First-principles data

DFT-LDA run on Rb4IrO4 (space group I4/m, tetragonal), neutral missing oxygen atom (v_O), 36-atom supercell, referenced to the pure elements (remark: not the ground state; doubtful: it includes the strain energy of another functional's geometry) finished: formation enthalpy = 4.13 eV
r2SCAN+D3(BJ) run on NbMoSSe3 (space group Pmm2), Te substituting for S, 1 in 4 finished: DOS near E_F (about ±0.4 eV) = 0.479 states/eV per atom
MACE-MPA-0 (machine-learned potential) run on HfZr2NbN4 (space group R3m, rhombohedral) finished: frequency of the lowest Γ-point optical mode (negative values denote imaginary frequencies) = 73.74 1/cm
GGA-PBEsol run on Y5PtSe4 (space group Fmmm, orthorhombic), substitutional phosphorus impurity at the selenium site (P_Se) (site 1 of 2), 1 in every 12 substituted finished: DOS near E_F (about ±0.4 eV) = 0.534 states/eV per atom
optB88-vdW+U run on Ag3PSe4 (space group Pmn21, orthorhombic), substitutional chromium impurity at the silver site (Cr_Ag) (site 2 of 2), 1 in every 12 substituted finished: calculated HOMO-LUMO energy gap ΔE_HL = 0.000 eV
HSE06 hybrid DFT run on CaNi4Si6 (space group I-42m, tetragonal), substitutional antimony impurity at the silicon site (Sb_Si) (8-fold site), 1 in every 18 substituted finished: DOS near E_F (about ±0.4 eV) = 0.260 states/eV per atom
r2SCAN meta-GGA run on B1 hafnium nitride, substitutional silver impurity at the hafnium site (Ag_Hf), 1 in every 27 substituted finished: a = 4.534 Å, average distance from the dopant site to its 6 nearest neighbors = 2.399 Å, per-atom volume change ΔV/V_0 = 0.601 %
GGA-PBEsol run on Ir4Rh5 (space group I4/mmm), neutral O interstitial, 27-atom cell, Rh-rich finished: formation enthalpy = 2.80 eV